DFT results

Formula  Symmetry  Theory  Mean distance from the Co site to its 13 nearest neighbours [Å]
monoclinic FeCoGeSi  P21  GGA-PBE  2.603